Be8Se3S5 (space group P-4) was studied in HSE06, where its theoretical band gap equals 3.69 eV.
Within the study of doping limits (r2SCAN+rVV10, against HSE06's band edges), SnCdCuAgSe4 (space group I-4) is found to have a n-type doping limit below the conduction-band bottom of 0.00 eV and a p-type doping limit above the valence-band top of 0.22 eV.
Within r²SCAN, TlAg3Mg4 (space group P4/mmm) is found to have a theoretical band gap of 0.00 eV.
Within r²SCAN, a (10-10)-oriented surface of InNi4Y (space group P63mc) (remark: on (10−10), N next to Y, H to Ni and Y) is found to have a barrier to splitting adsorbed NH3 in r2SCAN of 0.70 eV and a transition-state energy for splitting NH3 in r2SCAN of -0.35 eV.